Simulation summary

Sc2Si (P-62m), on the lattice of Ti2Si / OFR2 / electronic density of states near the Fermi level (within about 0.2 eV): 1.079 states/eV per atom
Cs2H2FBr3 (Fmm2) / evGW0@r2SCAN / calculated minimum direct band gap: 7.120 eV
Mg3Ba3AsN2H3 (R3) / HISS / bulk modulus B0: 45 GPa
half-Heusler IrZrSb / DFT-LDA (remark: without LO-TO splitting) / highest-frequency Γ mode without LO–TO splitting: 209 cm-1